DFT results

compound  system  functional  remark  result
Al substituting for Si at the NiSi(100)/Si(111) interface  sheet concentration of 0.65×10¹⁴ atoms/cm²  DFT-r2SCAN  the contact is strongly strained; the reference site may not be converged; an idealized interface; this method failed its lab check  solute segregation energy ΔE_seg referenced to a bulk-like site in Si -1.47 eV; segregation energy from bulk NiSi -0.41 eV
CuAl on CdSe(10-10)  -  DFT-r2SCAN  -  interfacial energy 0.65 J m⁻²
Al(001) in contact with LaOBr(001)  -  r2SCAN+rVV10 with HSE06 band edges  -  n-type barrier height 1.65 eV
NiSi2(001)/Si(001) interface with La substituted for Ni  sheet concentration of 1.69×10¹⁴ atoms/cm²  DFT-HSE06  another sort of site lies lower; a lone dopant may differ; an idealized interface; the same calculation in r2SCAN failed its lab check  E(interstitial at interface) − E(main interface site) -0.80 eV; E(X_Ni, interface) − E(X, main interface site) 0.00 eV; site energy when replacing nickel in the interior of NiSi2, with the main interface site taken as zero 3.38 eV
Fe2O3(01-12)/Zn2PN3(100) heterointerface  -  r2SCAN+rVV10 with HSE06 band edges  -  VBO (Fe2O3 relative to Zn2PN3) -0.16 eV; CBO (Fe2O3 relative to Zn2PN3) -0.93 eV
CoSi on GaAs(001)  -  r2SCAN with HSE06 band edges  this method failed a lab check: a barrier's change between two contacts on one III–V crystal; this method failed a lab check: a barrier's change between two nitrides or other such compounds on Si or Ge  n-type barrier height 0.69 eV; p-type barrier height 0.54 eV
Li3P(10-11) grown on ZnO(10-10)  -  r2SCAN+rVV10  -  interface separation energy 1.53 J m⁻²; shortest film–substrate distance 1.86 Å; interfacial dipole shift -1.68 eV
WSSe on MoTeS  -  r2SCAN+rVV10  -  interfacial binding energy (Eb) 18.01 meV/Å²; interlayer distance 3.444 Å; dipole-induced potential step at the interface -0.122 eV